Simulation summary

1. Pd8Se7S (P1), at 1.5 GPa: DFT (r2SCAN) mean atomic volume 19.4 Å³/atom
2. B2 strontium monotelluride: DFT-LDA electron effective mass 0.35 m₀
3. monoclinic wolframite-type cupric tungstate (P2/c, No. 13): PBEsol+SOC (remark: not the ground state) net magnetic moment μ 0.16 μB/atom
4. KAlSe$_{2}$ (I$\bar{4}$2d, No. 122), at p = 4 GPa: hybrid DFT (HSE06) change in cell volume -12.41 %